DFT results

## Y23Ir20 in P-3m1
LDA results
shear elastic modulus: 52 GPa
Young's modulus: 137 GPa

## Cu3O2 in R-3m
r2SCAN results
shear elastic modulus: 12 GPa
Young's modulus: 35 GPa

## V2O5 in I4/m
r2SCAN results
shear elastic modulus: 14 GPa
Young's modulus: 36 GPa

## Ni2Si in Pnma
r2SCAN results
shear elastic modulus: 72 GPa
Young's modulus: 195 GPa
measured: Young's modulus = 160.88 GPa

## Co16Al14SiB in Cm
r2SCAN results
shear elastic modulus: 119 GPa
Young's modulus: 296 GPa

## Na3Sc8Zr3S16 in P63/mmc
r2SCAN results
shear elastic modulus: 41 GPa
Young's modulus: 102 GPa

## HfGeO4 in C2
r2SCAN results
shear elastic modulus: 86 GPa
Young's modulus: 229 GPa

## B20 FeGe in P213
r2SCAN results
shear elastic modulus: 66 GPa
Young's modulus: 164 GPa

## YbWO4 in Pbcn
r2SCAN results
shear elastic modulus: 44 GPa
Young's modulus: 117 GPa

## γ-CuBr in F-43m
r2SCAN+rVV10 results
shear elastic modulus: 11 GPa
Young's modulus: 30 GPa

## Sr2Zr3N5 in R-3m
r2SCAN results
shear elastic modulus: 126 GPa
Young's modulus: 306 GPa

## Ni2Al2O2(AsO3)(AsO4) in P-1
r2SCAN+U results
shear elastic modulus: 70 GPa
Young's modulus: 174 GPa